Simulation summary

formula	symmetry	system	method	remark	result	observed
Na2CoSiO4	C2/m	-	DFT-PBE	-	highest spin magnetic moment among all atomic sites 2.518 μ_B	Na2CoSiO4 (phase not stated): ordered moment 2.7 μB (for Co, 1.2 K)
manganese aluminum	Pm-3m	-	DFT-PBE	not the ground state	highest spin magnetic moment among all atomic sites 2.315 μ_B	MnAl (τ, P4/mmm): ordered moment 1.94 μB (for Mn)
PbNi3Cs2F12	R-3m	-	DFT-r2SCAN	-	highest spin magnetic moment among all atomic sites 1.760 μ_B	-
Li3TlV2O6	Pc	-	PBE+U	-	highest spin magnetic moment among all atomic sites 1.050 μ_B	-
Li3Fe3TeO8	R-3m	-	r²SCAN+rVV10	-	highest spin magnetic moment among all atomic sites 3.836 μ_B	-
NiPbCl4	C2/m	-	DFT-PBE	-	highest spin magnetic moment among all atomic sites 1.476 μ_B	-
SbFeO3	R3c	+0.75% shear strain between [11-20] and [0001]	DFT-PBEsol	-	highest spin magnetic moment among all atomic sites 3.443 μ_B; elastic strain energy 0.029 meV per atom; shear stress 0.118 GPa	-
ilmenite-type manganese metastannate	-	-0.75% biaxial strain in the (0001) plane	DFT-PBE	-	highest spin magnetic moment among all atomic sites 4.431 μ_B; elastic strain energy 1.386 meV per atom; mean in-plane normal stress in the tension-positive convention -2.146 GPa	-